Simulation summary

| compound | symmetry | system | functional | E_vac − E_CBM [eV] |
|---|---|---|---|---|
| Al₂As₄Sr₃(110) | C2/c, no. 15 | AlAs-terminated, with Sr beneath, from the bulk band edges | HSE06 | 2.14 |